compound; symmetry; system; theory; remark; result
LiTlZnSe₂; #156; arsenic replacing selenium (next to 1 Li and 3 Zn), 1 out of 12; HSE06; doubtful: the cells may be in different spin or electronic states, so their differences needn't come from the stated change; computed largest gap near EF 1.086 eV
Cu₃In₂; #164; neutral copper vacancy (11-fold site), in the copper-rich limit, using a cell of 45 atoms; HSE06; doubtful: it includes the strain energy of another functional's geometry; E_form 0.37 eV